Simulation summary

crystal	system	theory	remark	result
fluorinated hexagonal La2O3(0001), with 15.0 F per nm²	surface F atom (bonded to 3 La; 0.2 Å below the surface's top heavy atom; one of 10 alike)	PBEsol ΔSCF on r2SCAN+rVV10 geometries	its lab check passed, but had no case like this; one of several forms of this termination; the surface is metastable, as it has a lower form; a little less sure, as it converged slowly	core-level F 1s binding energy (from the vacuum level, calibrated to one measured line) 690.04 eV
bare Al(111) surface	F atom (in F5Mo; bonded to Mo, and to Al of the surface; one of 4 alike) of the adsorbed product of the step MoF6 → MoF5* + F*, adsorption density 0.91 nm⁻²	RPBE ΔSCF on r2SCAN+rVV10 geometries	its lab check passed, but had no case like this; the product may have lower forms	core-level F 1s binding energy (from the Fermi level, calibrated to one measured line) 685.23 eV
Si(100)-(2×1) with two Cl atoms per dimer, one at each end	F atom (bonded to Hf; F-Hf 1.88 Å; one of 3 alike) of intact adsorbed HfF4, adsorption density 0.85 nm⁻²	HSE06 ΔSCF on r2SCAN+rVV10 geometries	its lab check passed, but had no case like this; at best metastable, as a reacted form is lower	core-level F 1s binding energy (from the vacuum level of the adsorbate-free surface, calibrated to one measured line) 690.42 eV
clean NiAl(110) slab	F atom (in CF2; bonded to C; one of 2 alike) of reacted CF3 (split into CF2 (on Ni) and F (on Al)), adsorption density 1.08 nm⁻²	RPBE ΔSCF on r2SCAN+rVV10 geometries	its lab check passed, but had no case like this; other products may be lower	core-level F 1s binding energy (from the Fermi level, calibrated to one measured line) 686.84 eV